First-principles data

[r2SCAN + SOC] BiK2SbZn2 (P-6m2, No. 187): spin-orbit-induced spin splitting in the valence band = 0.00 meV, magnitude of the conduction-band spin splitting = 0.00 meV
[r2SCAN + SOC] Cs3O8TlV2 (P-3m1, No. 164): spin-orbit-induced spin splitting in the valence band = 0.00 meV, coefficient α of the SOC-induced valence-band spin splitting = 0.00 eV Å, magnitude of the conduction-band spin splitting = 0.00 meV, coefficient α of the linear-in-k spin splitting in the conduction band = 0.00 eV Å
[r2SCAN + SOC] Ca3CdCl8 (R-3m): spin-orbit-induced spin splitting in the valence band = 0.00 meV, coefficient α of the SOC-induced valence-band spin splitting = 0.00 eV Å, magnitude of the conduction-band spin splitting = 0.00 meV, coefficient α of the linear-in-k spin splitting in the conduction band = 0.00 eV Å
[r2SCAN + SOC] calcium dodecahydro-closo-dodecaborate (CaB12H12) (C2/c, No. 15): spin-orbit-induced spin splitting in the valence band = 0.00 meV, coefficient α of the SOC-induced valence-band spin splitting = 0.00 eV Å, magnitude of the conduction-band spin splitting = 0.00 meV, coefficient α of the linear-in-k spin splitting in the conduction band = 0.00 eV Å
[r2SCAN + SOC] AgBr4GaHg (I-4, No. 82): spin-orbit-induced spin splitting in the valence band = 0.00 meV, magnitude of the conduction-band spin splitting = 25 meV
[r2SCAN + SOC] AgBaBiSr (F-43m, No. 216): spin-orbit-induced spin splitting in the valence band = 41 meV, coefficient α of the SOC-induced valence-band spin splitting = 1.4 eV Å, magnitude of the conduction-band spin splitting = 0.00 meV
[r2SCAN + SOC] F4SrZn (P2_1/c, No. 14): spin-orbit-induced spin splitting in the valence band = 0.00 meV, coefficient α of the SOC-induced valence-band spin splitting = 0.00 eV Å, magnitude of the conduction-band spin splitting = 0.00 meV, coefficient α of the linear-in-k spin splitting in the conduction band = 0.00 eV Å
[r2SCAN + SOC] Br6CaHgK2 (R3, No. 146): spin-orbit-induced spin splitting in the valence band = 10 meV, coefficient α of the SOC-induced valence-band spin splitting = 0.15 eV Å, magnitude of the conduction-band spin splitting = 0.00 meV
[r2SCAN + SOC] As2BeRb4 (R-3m, No. 166): spin-orbit-induced spin splitting in the valence band = 0.00 meV, coefficient α of the SOC-induced valence-band spin splitting = 0.00 eV Å, magnitude of the conduction-band spin splitting = 0.00 meV, coefficient α of the linear-in-k spin splitting in the conduction band = 0.00 eV Å
[r2SCAN + SOC] BiCaCsO3 (P2_1/m, No. 11): spin-orbit-induced spin splitting in the valence band = 0.00 meV, coefficient α of the SOC-induced valence-band spin splitting = 0.00 eV Å, magnitude of the conduction-band spin splitting = 0.00 meV, coefficient α of the linear-in-k spin splitting in the conduction band = 0.00 eV Å
[r2SCAN + SOC] AsCl6InK2 (R3, No. 146): spin-orbit-induced spin splitting in the valence band = 0.00 meV, ΔSO (conduction band) = 0.28 eV, magnitude of the conduction-band spin splitting = 0.00 meV, coefficient α of the linear-in-k spin splitting in the conduction band = 0.21 eV Å
[r2SCAN + SOC] Cl8Hg2K2Pt (C2/m, No. 12): spin-orbit-induced spin splitting in the valence band = 0.00 meV, coefficient α of the SOC-induced valence-band spin splitting = 0.00 eV Å, magnitude of the conduction-band spin splitting = 0.00 meV, coefficient α of the linear-in-k spin splitting in the conduction band = 0.00 eV Å
[r2SCAN + SOC] AuCl3H2Rb6 (C2/m, No. 12): spin-orbit-induced spin splitting in the valence band = 0.00 meV, coefficient α of the SOC-induced valence-band spin splitting = 0.00 eV Å, magnitude of the conduction-band spin splitting = 0.00 meV, coefficient α of the linear-in-k spin splitting in the conduction band = 0.00 eV Å
[r2SCAN + SOC] BiO6PdSb (P312, No. 149): spin-orbit-induced spin splitting in the valence band = 110 meV, magnitude of the conduction-band spin splitting = 310 meV
[r2SCAN + SOC] AlF2Na5O8P2 (P-3, No. 147): spin-orbit-induced spin splitting in the valence band = 0.00 meV, coefficient α of the SOC-induced valence-band spin splitting = 0.00 eV Å, magnitude of the conduction-band spin splitting = 0.00 meV, coefficient α of the linear-in-k spin splitting in the conduction band = 0.00 eV Å
[r2SCAN + SOC] BaBr4Hg (I4_1/a, No. 88): spin-orbit-induced spin splitting in the valence band = 0.00 meV, coefficient α of the SOC-induced valence-band spin splitting = 0.00 eV Å, magnitude of the conduction-band spin splitting = 0.00 meV, coefficient α of the linear-in-k spin splitting in the conduction band = 0.00 eV Å
[r2SCAN + SOC] Ba10ClF4N5 (R-3m, No. 166): spin-orbit-induced spin splitting in the valence band = 0.00 meV, coefficient α of the SOC-induced valence-band spin splitting = 0.00 eV Å, magnitude of the conduction-band spin splitting = 0.00 meV, coefficient α of the linear-in-k spin splitting in the conduction band = 0.00 eV Å
[r2SCAN + SOC] Br4Na10O3 (I4/mmm, No. 139): spin-orbit-induced spin splitting in the valence band = 0.00 meV, coefficient α of the SOC-induced valence-band spin splitting = 0.00 eV Å, magnitude of the conduction-band spin splitting = 0.00 meV, coefficient α of the linear-in-k spin splitting in the conduction band = 0.00 eV Å
[r2SCAN + SOC] Ag3P2Rb3 (R-3m, No. 166): spin-orbit-induced spin splitting in the valence band = 0.00 meV, coefficient α of the SOC-induced valence-band spin splitting = 0.00 eV Å, magnitude of the conduction-band spin splitting = 0.00 meV, coefficient α of the linear-in-k spin splitting in the conduction band = 0.00 eV Å
[r2SCAN + SOC] BaN3ReSr (P6_3/mmc, No. 194): spin-orbit-induced spin splitting in the valence band = 0.00 meV, coefficient α of the SOC-induced valence-band spin splitting = 0.00 eV Å, magnitude of the conduction-band spin splitting = 0.00 meV, coefficient α of the linear-in-k spin splitting in the conduction band = 0.00 eV Å
[r2SCAN + SOC] Y4Te3Se2S2 (C2/m): spin-orbit-induced spin splitting in the valence band = 0.00 meV, coefficient α of the SOC-induced valence-band spin splitting = 0.00 eV Å, magnitude of the conduction-band spin splitting = 0.00 meV, coefficient α of the linear-in-k spin splitting in the conduction band = 0.00 eV Å
[r2SCAN + SOC] Br6HfIn2 (R-3, No. 148): spin-orbit-induced spin splitting in the valence band = 0.00 meV, coefficient α of the SOC-induced valence-band spin splitting = 0.00 eV Å, ΔSO (conduction band) = 0.25 eV, magnitude of the conduction-band spin splitting = 0.00 meV, coefficient α of the linear-in-k spin splitting in the conduction band = 0.00 eV Å
[r2SCAN + SOC] Br2ISc (C2/m, No. 12): spin-orbit-induced spin splitting in the valence band = 0.00 meV, coefficient α of the SOC-induced valence-band spin splitting = 0.00 eV Å, magnitude of the conduction-band spin splitting = 0.00 meV, coefficient α of the linear-in-k spin splitting in the conduction band = 0.00 eV Å
[r2SCAN + SOC] CdInPS (R3m, No. 160): spin-orbit-induced spin splitting in the valence band = 0.00 meV, magnitude of the conduction-band spin splitting = 0.00 meV